First-principles data

ZrTiTe (Pnma); r²SCAN; C_abs/V of a small sphere in water (400–700 nm): 15 μm²/μm³; C_abs/V of a small sphere in water (700–1350 nm): 5.0 μm²/μm³